First-principles data

the reaction CH3CH2CH3* → CH3CH2CH2* + H* on Al/Sc-terminated Al3Sc(111)
functional: RPBE//rev-vdW-DF2
remark: not checked against measurements
reaction energy (each species adsorbed separately): 0.41 eV

Al in place of one Rh atom 4.0 Å below the Rh(110) surface
functional: RPBE on rescaled rev-vdW-DF2 geometries
remark: the same calculation in rev-vdW-DF2 missed its lab check on pure metals; reference state: run without spin, though it may be magnetic
segregation energy (from the like site 5.2 Å deep, negative if this site is favored): -0.04 eV